Formula; Space group; System; Functional; Remark; Result; experiment
Cd₂SSe; R3m, no. 160; Al(Cd) defect (next to 1 S and 3 Se), biaxially strained by -3% in the (0001) plane ({111} in cubic notation), substituted fraction 1/14; DFT (PBEsol); -; substitution energy E_sub -0.1 eV; -
Ti2AlC MAX phase; P63/mmc; neutral C vacancy, 32-atom cell, from the pure elements; DFT (PBEsol); -; ΔEf 3.1 eV; -
MgZn₄O₅; Cm, no. 8; neutral V(O) defect (site 2 of 5), 30 atoms/cell; DFT (PBEsol); -; "mean outward NN displacement Δr around the defect -0.160 Å; largest atomic shift in the host crystal 0.262 Å"; -
GeSiN₂O; Cc, no. 9; neutral Nᵢ defect, 30 atoms/cell; r2SCAN meta-GGA; -; calculated highest occupied to lowest unoccupied eigenvalue gap 2.149 eV; -
θ-TaN; P-6m2; -; DFT (PBEsol); -; formation energy -1.4 eV per atom; TaN (phase not stated): formation enthalpy = -58.2 kcal/mol (298 K)
Ti₂S₃Se; Cm, no. 8; 2D sheet, 2-layer; PBE+D3(BJ); -; "average nearest-neighbor distance 2.425 Å; vertical distance between the top and bottom atoms 9.129 Å; average interlayer distance d 5.958 Å"; -
Ce₃ZrO₈; Pm-3m, no. 221; -; r2SCAN meta-GGA; doubtful: the cell and its end members may not have kept one structure; enthalpy of mixing ΔH_mix from the Fm-3m end members CeO₂ and ZrO₂ 34.06 meV per atom; -
Al₂O₃; -; (100)-oriented film, thickness of about 12 Å, with substitution of the outermost Al by Ga; HSE06@PBE; -; ionization potential (IP) 8.5 eV; -
In3Ga3S3TeSe2; -; sheet; LAK; doubtful: it includes the strain energy of another functional's geometry; mixing enthalpy ΔH_mix with respect to InGaSSe and InGaSTe in the same 2D structure -2.832 meV per atom; -
SrF₂(001) slab; Pnma, no. 62; 7.4-Å-thick slab; DFT (PBEsol); -; surface formation energy 0.5 J/m^2; SrF2 (fluorite, Fm-3m): surface energy = 0.356 J/m² (controlled cleavage)
WMo(010) slab; Cmmm, no. 65; 13.5-Å-thick slab; DFT (PBEsol); -; density of states N(E) averaged over approximately EF ± 0.2 eV 0.684 states/eV per atom; -
CdHg₂ZnS₄; Amm2, no. 38; neutral Liᵢ defect, 32 atoms/cell; DFT (PBEsol); -; largest atomic shift in the host crystal 0.114 Å; -
MgMnTe₂; P3m1, no. 156; neutral V(Mg) defect (site 1 of 3), 36-atom supercell, referenced to the pure elements; SevenNet-0 (machine-learned potential); -; ΔEf 2.1 eV; -
Bi₂O₂IBr; Pmn2₁, no. 31; -; r2SCAN meta-GGA; -; electron effective mass m* 0.58 m_0; -
wurtzite AlP; P6₃mc, no. 186; Si(P) defect, substituted fraction x = 1/18; DFT (PBEsol); doubtful; "net μ_spin per cell 0.499 μ_B; largest single-site spin moment (m_max) 0.072 μ_B"; -
β-Sn(100) slab; -; 14.8-Å-thick slab; DFT (PBE); -; surface formation energy 0.4 J/m^2; Sn (I41/amd): mean surface energy = 0.68 J/m² (at the melting point)
FeNiB₂; Amm2, no. 38; Pd(Ni) defect, substituted fraction x = 1/6; DFT (PBEsol); -; "density of states N(E) averaged over approximately EF ± 0.4 eV 0.459 states/eV per atom; spin polarisation in the vicinity of the Fermi level -6.99 %; net μ_spin per cell 5.84 μ_B; largest single-site spin moment (m_max) 1.057 μ_B"; -
In₆Ga₆S₆Te₅Se; P31m, no. 157; -; PET-OMat-S+D3(BJ) (machine-learned potential); -; formation energy -0.4 eV per atom; -
Fe₂Co₃Ni₃; Pmmm, no. 47; Pt(Co) defect (next to 2 Co, 4 Fe and 6 Ni), x_Pt = 8.33%; DFT (PBEsol); -; "lattice parameter a 3.505 Å; lattice parameter b 3.519 Å; c lattice constant 6.982 Å; average distance from the impurity site to the 12 nearest atoms 2.531 Å; volumetric strain based on volume per atom 1.599 %"; -
AlGaAs₂; P3m1, no. 156; -; DFT (PBE); -; volume 24 Å³/atom; -
Pa; Fm-3m; Hf substituting for Pa, 1 in 27; MACE-MPA-0 (machine-learned potential); -; substitution energy E_sub 0.2 eV; -
Zn₅S₃Se₂(100) slab; C2, no. 5; 17.3-Å-thick slab; DFT (PBEsol); -; calculated energy gap 1.3 eV; -
rock salt ScN(001) slab; -; 20.3-Å-thick slab; r2SCAN meta-GGA; -; E_vac − E_CBM 3.4 eV; -
Al₂GeSiO₇; Cm, no. 8; -; HSE06@PBE; -; calculated energy gap 5.3 eV; -